First-principles data

| Crystal | Symmetry | System | Functional | Remark | Equilibrium activation energy of diffusion by N vacancies, from its most stable site (Ta-rich) [eV] | Equilibrium activation energy of diffusion by N vacancies, from its most stable site (N-rich) [eV] |
|---|---|---|---|---|---|---|
| TaN | P-6m2, No. 187 | Cu solute, chemical potentials bounded by the elemental phases or spontaneous vacancy formation, competing compounds not considered | PBEsol on r2SCAN geometries | the same calculation in r2SCAN missed its lab check; may not be converged with the cell's size; this route is in doubt | 6.65 | 14.66 |